According to LAK on r2SCAN geometries, an In atom (bonded to 6 O at 2.05 to 2.38 Å) in amorphous In2O3 (defect-free, quenched sample 6) (remark: such values missed their lab check, which had only other elements; a learned potential made the glass) has a ¹¹⁵In quadrupolar coupling constant C_Q of -250 MHz.